Computed values

A surface F atom (bonded to Si of the adsorbate; 2.2 Å above the adsorbate-free surface's top heavy atom) beside reacted SiH2 (turned into FH2Si (with F from the slab, on Al)) on fluorinated α-Al2O3(0001), with 15.3 bridging F per nm² (coverage 0.73 per nm²) was studied in HSE06 ΔSCF on r²SCAN+rVV10 geometries (remark: its lab check passed, but had no case like this; other products may be lower), where its core-level F 1s binding energy (from the vacuum level of the adsorbate-free surface, calibrated to one measured line) equals 691.22 eV.
An F atom (bonded to 2 Al and Ru of the surface) of reacted WF6 (split into F4W (on Al and Ru) and 2 × F (on Al and Ru)) on clean RuAl(110) (adsorbed at an areal density of 1.00/nm²) was studied in r²SCAN ΔSCF on r²SCAN+rVV10 geometries (remark: its lab check passed, but had no case like this; other products may be lower), where its core-level F 1s binding energy (from the Fermi level, calibrated to one measured line) equals 684.68 eV.
Within r²SCAN ΔSCF on r²SCAN+rVV10 geometries, an F atom (bonded to B) of intact adsorbed BF3 on bare TiSi2 (001) substrate (C54 phase) (adsorbed at an areal density of 0.64/nm²) (remark: its lab check passed, but had no case like this; the thin slab distorts; the surface is metastable, as it has a lower form) is found to have a core-level F 1s binding energy (from the Fermi level, calibrated to one measured line) of 686.17 eV.
Within r²SCAN ΔSCF on r²SCAN+rVV10 geometries, an F atom (bonded to Si of the surface; level with the adsorbate-free surface's top heavy atom) of reacted F2 (split into 2 × F (on Si)) on dehydrated a-SiO2 (strained, exposed Si sites, 1.4 free OH nm⁻²) (adsorbed at an areal density of 0.69/nm²) (remark: its lab check passed, but had no case like this; one small patch, and a learned potential made the glass; the surface is metastable, as it has a lower form; other products may be lower) is found to have a core-level F 1s binding energy (from the vacuum level of the adsorbate-free surface, calibrated to one measured line) of 692.29 eV.
A surface F atom (bonded to Ti; level with the surface's top heavy atom; one of 6 alike) of rutile TiO2 (110) surface after fluorination (5.2 × 10¹⁴ terminal and 5.2 × 10¹⁴ bridging F atoms/cm²) was studied in r²SCAN ΔSCF on r²SCAN+rVV10 geometries (remark: its lab check passed, but had no case like this; one of several forms of this termination; the surface is metastable, as it has a lower form), where its core-level F 1s binding energy (from the vacuum level, calibrated to one measured line) equals 690.75 eV.
Within RPBE ΔSCF on r²SCAN+rVV10 geometries, an F atom (bonded to Ti of the surface; one of 2 alike) of reacted SF6 (split into F4S (with no bond to the surface) and 2 × F (on Ti)) on TiN(111), with a full layer of O in the places of the next N, and H on one O in three (coverage 1.08 per nm²) (remark: its lab check passed, but had no case like this; an idealized termination; other products may be lower) is found to have a core-level F 1s binding energy (from the Fermi level, calibrated to one measured line) of 684.61 eV.
Within HSE06 ΔSCF on r²SCAN+rVV10 geometries, an F atom (in F5W; bonded to W, and to Hf of the surface; F-W 2.12 Å, F-surface Hf 2.10 Å) of reacted WF6 (split into F5OW (with O from the slab, on Hf) and F (on Hf)) on clean (001)-oriented monoclinic HfO2 surface (adsorbed at an areal density of 0.95/nm²) (remark: its lab check passed, but had no case like this; the surface is metastable, as it has a lower form; other products may be lower) is found to have a core-level F 1s binding energy (from the vacuum level of the adsorbate-free surface, calibrated to one measured line) of 691.63 eV.
An F atom (bonded to Zn of the surface; accepting 2 H bonds from O) of reacted HF (split into F (on Zn) and H (on O)) on hydroxylated wurtzite ZnO(0001), with 5.6 bridging OH per nm² (coverage 0.92 per nm²) was studied in PBEsol ΔSCF on r²SCAN+rVV10 geometries (remark: its lab check passed, but had no case like this; the slab has an unscreened polarization field; the slab's own field lowers the top's lines by roughly 0.2 eV against the substrate's; other products may be lower), where its core-level F 1s binding energy (from the vacuum level of the adsorbate-free surface, calibrated to one measured line) equals 686.95 eV.